HfZrAg (space group I4mm), Ti substituting for Zr, 1 in 9
functional: TM
electronic density of states near the Fermi level (within about 0.4 eV): 0.592 states/eV per atom

HfTiTaPd (space group P4mm)
functional: r2SCAN+D3(BJ)-ATM
electronic density of states near the Fermi level (within about 0.4 eV): 0.856 states/eV per atom

ScRh4Ga3 (space group R-3m)
functional: mBEEF
electronic density of states near the Fermi level (within about 0.4 eV): 0.314 states/eV per atom

Ir3Ni4 (space group I4/mmm), Ru substituting for Ir (next to 8 Ir and 4 Ni), 1 in 15
functional: HSE06
electronic density of states near the Fermi level (within about 0.4 eV): 0.798 states/eV per atom

Nb2GaC MAX phase (space group P63/mmc), Au-for-Nb substitution, 1 out of 16
functional: PBEsol
electronic density of states near the Fermi level (within about 0.4 eV): 0.411 states/eV per atom

Ti3Ir2Ge3 (space group P-62m), Al-for-Ge substitution, 1 out of 9
functional: HSE12s
electronic density of states near the Fermi level (within about 0.4 eV): 0.459 states/eV per atom

Ta3WC3 (space group R3m), neutral W self-interstitial, 28-atom host supercell
functional: HSE06
electronic density of states near the Fermi level (within about 0.4 eV): 0.308 states/eV per atom

D022 NbAl3 (space group I4/mmm), Be substituting for Al (site 1 of 2), 3.7% Be
functional: PBEsol
electronic density of states near the Fermi level (within about 0.4 eV): 0.214 states/eV per atom

Zr4CO (space group P2/m)
functional: r2SCAN-L
electronic density of states near the Fermi level (within about 0.4 eV): 0.765 states/eV per atom

B11 TiAu (space group P4/nmm), Cd-for-Au substitution, 1 out of 16
functional: HSE06
electronic density of states near the Fermi level (within about 0.4 eV): 0.365 states/eV per atom

AgCu3Al12 (space group Fmmm)
functional: HSE03
electronic density of states near the Fermi level (within about 0.4 eV): 0.261 states/eV per atom

Ti2Nb2CN3 (space group P4/mmm), neutral Nb on the Ti site (next to 6 N), 32-atom host supercell
functional: r²SCAN
electronic density of states near the Fermi level (within about 0.4 eV): 0.428 states/eV per atom

Y6Cu6Te2Se (space group P-62m)
functional: r²SCAN
electronic density of states near the Fermi level (within about 0.4 eV): 0.604 states/eV per atom
excess enthalpy over a mechanical mixture of P-6m2 Y2Cu2Te and P-6m2 Y2Cu2Se: 6.147 meV per atom

CaYNi2As2 (space group P63/mmc), neutral Y vacancy, 36-atom cell
functional: HSE06
electronic density of states near the Fermi level (within about 0.4 eV): 0.370 states/eV per atom

MnCoFe2Pt4Pd2Ni2 (space group Pm)
functional: HSE06
electronic density of states near the Fermi level (within about 0.4 eV): 0.316 states/eV per atom
spin polarization near the Fermi level: -20.48 %
largest atomic spin magnetic moment: 4.107 Bohr magnetons

Pb3Sn2HgTe6 (space group Pm), Ga-for-Pb substitution (site 2 of 3), 1 out of 6
functional: r²SCAN
electronic density of states near the Fermi level (within about 0.4 eV): 0.277 states/eV per atom